Simulation summary

At the DFT-r2SCAN level, Fe2RhIr in P4/mmm shows a wavelength (dip in reflectance) of 740 nm and a reflectance (dip in reflectance) of 59 %.
At the DFT-r2SCAN level, Ba6Sr2RhPt in Fm-3m shows a wavelength (dip in reflectance) of 480 nm and a reflectance (dip in reflectance) of 39 %.
According to DFT-r2SCAN, Y6In2CO in Fm-3m has a wavelength (dip in reflectance) of 500 nm and a reflectance (dip in reflectance) of 46 %.
At the DFT-r2SCAN level, Sc2PdAl8 in P4/mmm shows a wavelength (dip in reflectance) of 700 nm and a reflectance (dip in reflectance) of 52 %.
According to DFT-r2SCAN, SrMg2GaSi in I4mm has a wavelength (dip in reflectance) of 400 nm and a reflectance (dip in reflectance) of 44 %.
According to DFT-r2SCAN, TaRuRhGa in I-4m2 has a wavelength (dip in reflectance) of 750 nm and a reflectance (dip in reflectance) of 46 %.
At the DFT-r2SCAN level, La2Rh6P in Fm-3m shows a wavelength (dip in reflectance) of 520 nm and a reflectance (dip in reflectance) of 38 %.
According to DFT-r2SCAN, MgSc2Hf3N6 in C2/m has a wavelength (dip in reflectance) of 540 nm and a reflectance (dip in reflectance) of 2 %.